{"formula": "zinc-blende BP", "sg": "F-43m", "case": "interstitial Si", "xc": "HSE06", "minimum Si–B interatomic distance in charge state +1 [Å]": 1.87, "minimum Si–B interatomic distance in charge state 0 [Å]": 1.87}